- ordered AlP₀.₅As₀.₅ (P-4m2, no. 115): r²SCAN volume 21.6 Å³/atom